## Pd2CuAl (P4/mmm)
r2SCAN results
plasma frequency: 4.89 eV
rms Fermi velocity: 8.13 ×10⁵ m/s
resistivity times mean free path: 17.6 ×10⁻¹⁶ Ω m²
lowest plasma frequency: 4.27 eV
highest plasma frequency: 5.94 eV
resistivity times mean free path along best axis: 12.6 ×10⁻¹⁶ Ω m²

## monoclinic YTe<sub>2</sub> (C2/m)
r²SCAN+rVV10 results
permittivity at 633 nm (ε1): 13
permittivity at 633 nm (ε2): 9.3

## MgNiSi (I4/mmm)
r2SCAN results
states at the Fermi level per eV per atom of its element (Ni 3d): 0.68
states at the Fermi level per eV per atom of its element (Si 3p): 0.61

## rhombohedral K<sub>2</sub>TlRhBr<sub>6</sub> (R-3)
r²SCAN + SOC results
valence spin splitting: 0.00 meV
valence spin splitting coefficient α: 0.00 eV Å
conduction spin splitting: 0.00 meV
conduction spin splitting coefficient α: 0.00 eV Å

## cubic ScRhAuZn (F-43m)
r2SCAN results
electrons per atom (filled shells, Zn 3d): 10
band centre from the Fermi level (filled shells, Zn 3d): -7.43 eV

## rhombohedral BiCu<sub>3</sub>Se<sub>3</sub> (R-3)
r²SCAN shifted to the HSE06 gap + SOC results
refractive index at 589 nm (across c): 3.18
refractive index at 589 nm (along c): 4.03

## monoclinic Mg<sub>2</sub>MnAu<sub>8</sub> (C2/m)
r2SCAN results
field gradient Vzz (Mg): 0.40 ×10²¹ V/m²
field gradient's asymmetry (Mg): 0.39
quadrupole coupling size (Mg): 1.92 MHz
highest NQR line (Mg): 0.561 MHz
field gradient Vzz (Mn): -1.09 ×10²¹ V/m²
field gradient's asymmetry (Mn): 0.62

## tetragonal Cu<sub>2</sub>PdSiTe<sub>4</sub> (I-42m)
r²SCAN+rVV10 results
quadrupole coupling size (Pd): 37.0 MHz
highest NQR line (Pd): 11.1 MHz
field gradient Vzz (Si): -0.13 ×10²¹ V/m²
field gradient's asymmetry (Si): 0.00
field gradient Vzz (Te): 32.9 ×10²¹ V/m²
field gradient's asymmetry (Te): 0.35

## Zr5Ru4Zn (P4/mmm)
r2SCAN results
energy of formation: -0.63 eV/atom

## rhombohedral Tl<sub>4</sub>PbCl<sub>6</sub> (R-3c)
r²SCAN+rVV10 results
mean Bader basin volume (Tl): 31.7 Å³
mean Bader basin volume (Pb): 22.1 Å³
mean Bader basin volume (Cl): 30.9 Å³

## tetragonal CrHfN<sub>2</sub> (I4<sub>1</sub>/amd)
r2SCAN results
daylight through a 10 nm film: 69 %
width of hyperbolic range: 0.00 eV
mean interband ε2 from 800 to 2500 nm: 11

## monoclinic LiMnAlH<sub>6</sub> (P2<sub>1</sub>/c)
r2SCAN results
electron mass (along b): 1.4 m_e
electron mass (along a): 2.5 m_e

## monoclinic Ac<sub>2</sub>HgF<sub>8</sub> (C2/m)
r²SCAN + SOC results
valence spin splitting: 0.00 meV
valence spin splitting coefficient α: 0.00 eV Å
conduction spin splitting: 0.00 meV
conduction spin splitting coefficient α: 0.00 eV Å

## tetragonal Ti<sub>3</sub>Ru<sub>4</sub>Al (I4/mmm)
r2SCAN results
mean Bader charge (Ti): 1.45 e
mean Bader charge (Ru): -1.55 e
mean Bader charge (Al): 1.84 e

## PuNi5 (P6/mmm)
r2SCAN results
permittivity at 633 nm (ε1): -5.2
permittivity at 633 nm (ε2): 28

## AgFeF5 (C2/c)
r²SCAN+U results
energy of formation: -2.06 eV/atom